Computed values

Within DFT-r2SCAN, a neutral N vacancy in Tm3CdN (space group Pm-3m) (N-rich) is found to have a formation enthalpy of 4.84 eV. Within DD-r²SCANH with spin-orbit coupling, monoclinic Ba3In2P4 (space group C2/c, #15) is found to have an offset of the lowest direct gap above the band gap computed with DD-r²SCANH of 0.00 eV. A (113)-oriented surface of orthorhombic ZrTi2S (space group Cmcm, #63) was studied in DFT-r2SCAN, where its E_surf equals 2.01 J/m². A neutral Co vacancy in tetragonal FeCo4Al3 (space group P4/mmm, #123) was studied in DFT-r2SCAN, where its total magnetic moment difference (cell with one vacancy minus perfect cell) equals -0.55 Bohr magnetons. Within DFT-r2SCAN, orthorhombic Pd3In2As (space group Cmcm, #63) is found to have a net magnetic moment μ of 0.00 μB/atom. Within derived from the filling of voids (a learned potential's choice of filling), SrBiVO5 (space group Pbca) (element: Li) is found to have a theoretical specific capacity for lithium insertion of 8 mAh/g. A (11-21)-oriented surface of hexagonal GdIr3B2 (space group P6/mmm, #191) was studied in RPBE (remark: relaxed again to a c axis 7% longer than its try's), where its DFT-RPBE adsorption energy E_ads of H equals -0.74 eV, its ΔE_CO* (RPBE) equals -2.063 eV and its difference in adsorption energy (H minus CO) calculated with the RPBE functional equals 1.33 eV. Within vdW-DF-cx, BiInTe (space group Pnma) is found to have a ρ_calc of 7.51 g/cm3 and an E_compound − E_competing phases of 7 meV/atom.